First-principles data

When a parallel bilayer of BN midway between Ab Bc and Ab Ca stacking (under a vertical pressure of 8 GPa, sites lettered from the bottom, anions in capitals) is calculated with r2SCAN+rVV10 (remark: not checked against measurements), the energy (enthalpy) relative to Ab Bc stacking is 13.64 meV per unit cell and the interlayer distance between facing atomic planes is 2.948 Å.